DFT results

- rutile-type SiO2, O_i^0 defect, 24-atom host supercell, O-rich regime: r2SCAN+D3(BJ) (remark: doubtful: it includes the strain energy of another functional's geometry) formation energy 5.7 eV
- In5Al3N8 (Pm): r2SCAN meta-GGA lattice constant a 5.403 Å, lattice constant b 6.735 Å, lattice constant c 5.898 Å